Computed values

Task: estimate the vdW-DF-cx result for tetragonal BaGa3Al4 (space group P4/mmm).
Answer: near-Fermi-level density of states (DOS, window half-width ≈ 0.2 eV) 0.230 states/eV per atom

Q: What does HSE06 give for tetragonal SrRuIrGa2 (space group I-4m2)?
A: The near-Fermi-level density of states (DOS, window half-width ≈ 0.2 eV) is 0.527 states/eV per atom.

Q: What does optB86b-vdW give for tetragonal NbRh2Zn (space group P4/mmm)?
A: The near-Fermi-level density of states (DOS, window half-width ≈ 0.2 eV) is 0.776 states/eV per atom and the average vF is 4.974 10⁵ m/s.

Task: estimate the r²SCAN+rVV10 result for NiAu3 (space group P4/mmm) (-4.5% biaxial strain in the (001) plane).
Answer: near-Fermi-level density of states (DOS, window half-width ≈ 0.2 eV) 0.580 states/eV per atom, average vF 5.479 10⁵ m/s, strain energy 14.68 meV atom⁻¹ and direction-averaged in-plane stress σip (positive for tension) -3.916 GPa

Q: What does LDA give for rhombohedral Zn3CdSSe3 (space group R3m) (remark: doubtful)?
A: The near-Fermi-level density of states (DOS, window half-width ≈ 0.2 eV) is 0.350 states/eV per atom.

Task: estimate the r2SCAN result for InAuSb2 (space group P-4m2).
Answer: near-Fermi-level density of states (DOS, window half-width ≈ 0.2 eV) 0.464 states/eV per atom

Q: What does r2SCAN give for NbWRhAl (space group P4mm)?
A: The near-Fermi-level density of states (DOS, window half-width ≈ 0.2 eV) is 0.736 states/eV per atom, the average vF is 3.229 10⁵ m/s, the Drude plasma energy ħω_p averaged over directions is 4.158 eV, the ab-plane unscreened plasma frequency is 4.637 eV, the c-axis unscreened plasma energy is 2.978 eV and the direction-averaged ρλ is 11.17 10⁻¹⁶ Ω m².

Task: estimate the r2SCAN result for trigonal ZrWS2Te2 (space group P3m1).
Answer: near-Fermi-level density of states (DOS, window half-width ≈ 0.2 eV) 0.283 states/eV per atom